DFT results

We ran r2SCAN on Ga2Ca2O5 (space group Ima2) (uniaxially strained by +1.2% along [010]) and found that its volume is 12.2 Å^3/atom.
When InGa3As2Sb2 (space group Pmm2) is calculated with LDA, the volume is 26.6 Å^3/atom.
When copper metavanadate (space group P-1) ((001) in-plane biaxial strain of -0.8%) is calculated with PBEsol, the volume is 12.5 Å^3/atom.
We ran r2SCAN on Mo3Zr4 (space group C2/m) and found that its volume is 19.3 Å^3/atom.
We ran PET-OMat-S (machine-learned potential) on Y3GeN (space group Pm-3m) and found that its volume is 21.0 Å^3/atom.
We ran r2SCAN on NbTa2N3 (space group P-6) ((0001) in-plane biaxial strain of +1.5%) and found that its volume is 11.7 Å^3/atom.
When NaClF (space group I4/mmm) is calculated with PBEsol+D3, the volume is 16.9 Å^3/atom.
When Mo4SSe6Te (space group Cm) is calculated with r2SCAN+D3(BJ), the volume is 20.8 Å^3/atom.